Computed values

Formula & System & Theory & Remark & Electron affinity from the bulk CBM, averaged over both surfaces [eV] \\
\hline
(100)-cut slab of B1-GaN (Fm-3m) with 8 cationic layers and vacuum on both sides & double-sided adsorption, 2 H$_{2}$O per side per (2×2) cell of 36 Å² & r2SCAN+rVV10 & not checked against measurements; it may have no barrier to the lower form; sensitive to the arrangement of H; only metastable; the k-mesh can miss a band edge & 0.38 \\
unsupported 6-cation-layer Hf$_{0.5}$Zr$_{0.5}$O$_{2}$ (100) slab cleaved from the antipolar Pbca phase & orientation given in the axes of a 10.0 × 5.2 × 5.1 Å cell, Hf planes alternating with Zr planes, 1 HCl per surface, in-plane cell area 27 Å² & HSE06 on r2SCAN+rVV10 geometries & not checked against measurements; sensitive to the arrangement of H; the k-mesh can miss a band edge & 3.52 \\
a free-standing (-101) film of 8 cation layers cut from monoclinic (P21/c) HfO2 & with 3 NH3 taken up on each face per 35 Å² cell & r2SCAN+rVV10 & not checked against measurements; some molecules are loosely bound and turn easily; sensitive to the arrangement of H; the k-mesh can miss a band edge & 0.17 \\